| formula | space group | case | experimental value | functional | remark | result |
|---|---|---|---|---|---|---|
| Ni3InSnS2 | R-3m | (0001) surface | - | RPBE | - | ΔE_ads(CO) at the RPBE level -0.31 eV |
| monoclinic thorium titanium oxide (ThTi2O6) | C2/c | - | density 6.462 g/cm³ (α, single crystal, from lattice constants, X-ray) | r2SCAN | - | density 6.43 g cm⁻³; energy of cohesion 7.21 eV/atom |
| ScNi4As2 | P42/mnm | (301) surface, no spin | - | r2SCAN | - | E_vac − E_F 4.32 eV |
| triclinic HoSbO4 | P-1 | - | - | HSE06 | 4f levels left out | computed minimum vertical gap between the valence and conduction bands 4.43 eV; computed electronic band gap E_g with SOC included 4.35 eV |
| monoclinic intermetallic MgV6Cu7(001) slab | C2/m | - | - | RPBE | - | energy of oxygen adsorption with the revised Perdew–Burke–Ernzerhof (RPBE) functional 0.31 eV; ΔE_ads(CO) at the RPBE level -0.78 eV; ΔE_O* − ΔE_CO* from RPBE 1.09 eV |
| WN2 | P6422 | gap: own, wavelength: 1000, thickness: 500 | - | r2SCAN with independent particles and r2SCANh's gap, at long wavelengths | - | n(0) (IPA) 2.84; zero-frequency birefringence at the independent-particle level 0.127 |
| rhombohedral aluminum titanium oxide (AlTi3O6) | R-3 | - | - | r2SCAN | - | largest atomic magnetic moment 0.67 Bohr magnetons; saturation magnetic polarisation J_s 0.00 T; energy of the lowest non-ferromagnetic order relative to the ferromagnetic state -2 meV per magnetic atom |
| tetragonal intermetallic Er20Ru5RhPt54 | I4 | interstitial C (C_i) | - | r2SCAN | 4f moments left out | binding energy of a single interstitial C atom 2.42 eV; volume change on inserting one C atom 3.0 Å3; change in total magnetization of the cell upon insertion of one C atom 0.00 Bohr magnetons |
| tetragonal magnesium tin antimonide (MgSnSb2) | I-42d | - | - | HSE06 | - | computed minimum vertical gap between the valence and conduction bands 1.03 eV; computed electronic band gap E_g with SOC included 0.81 eV |
| tetragonal Cd7S6Cl2 | P-4m2 | - | - | r2SCAN+rVV10 | - | density 4.56 g cm⁻³; energy relative to competing phases 25 meV per atom; energy of cohesion 2.92 eV/atom |
| MoSiO5 | P212121 | - | - | r2SCAN+U+rVV10 | - | modulus of rigidity (G) 57 GPa; Young's modulus 127 GPa |
| cubic GaTlLiKF6 | F-43m | - | - | DD-r2SCANH with spin-orbit coupling | - | energy by which the lowest direct gap exceeds the band gap with the DD-r2SCANH functional 0.08 eV |
| cubic BaF2 | Fm-3m | - | - | r2SCAN+rVV10 | - | magnetic moment 0.00 μ_B/atom |
| monoclinic sodium zinc oxide (Na2Zn3O4) | C2/c | - | - | the study of doping limits (r2SCAN, against HSE06's band edges) | - | p-type doping limit above the VBM 0.56 eV; n-type doping limit (E_CBM − E_F) 0.05 eV |
| tetragonal magnesium iron oxide (Mg3FeO4) | I4/mmm | - | - | r2SCAN+U | - | magnetic moment 0.00 μ_B/atom |
| Ce6PtZrO15 | Fmmm | - | - | r2SCAN | - | density 7.54 g cm⁻³; energy relative to competing phases 44 meV per atom; energy of cohesion 6.78 eV/atom |
| rhombohedral Zr16Cu7N16Se12 | R3m | element: Cu, temperature: 600, vacancies: 0 | - | PET-MAD corrected by r2SCAN, by classical dynamics | - | log Cu tracer diffusivity (or upper bound) in the defect-free crystal at 600 K -5.46 log₁₀ of cm²/s; E_a for Cu diffusion (perfect lattice, DFT-corrected MLIP-MD) 0.19 eV |
| triclinic TlAgV2O12P2 | P-1 | - | - | HSE06 | - | ΔE_f -1.92 eV/atom |
| trigonal BSCl(11-20) slab | P3m1 | - | - | r2SCAN+rVV10 | - | surface energy σ 0.06 J/m2 |
| trigonal thallium gadolinium copper oxide (TlGd2CuO4) | P-3m1 | - | - | r2SCAN+U+rVV10 | - | area-weighted mean surface energy from the Wulff construction 0.52 J/m2; surface area fraction of the dominant form on the equilibrium crystal shape 55 %; particle flatness (Wulff model) 2.84; Wulff shape elongation 1; Wulff shape sphericity Ψ 0.74; 5 nm particle formation energy -2.466 eV/atom |
| orthorhombic titanium bismuth oxide (Ti2BiO) | Cmcm | - | - | r2SCAN | - | density 6.85 g cm⁻³; energy relative to competing phases 105 meV per atom; energy of cohesion 5.04 eV/atom; total DOS at the Fermi energy 0.56 per eV per atom |
| monoclinic Ca3Ba2Si2N6 | C2/c | - | - | r2SCAN | - | K_0 95 GPa |
| tetragonal lutetium copper oxide (LuCu2O4) | I41/a | - | - | r2SCAN+U+rVV10 | - | computed band-gap energy 0.64 eV |
| monoclinic MoTeSe(001) slab | P21/c | - | - | r2SCAN+rVV10 | - | E_vac − E_F 4.86 eV |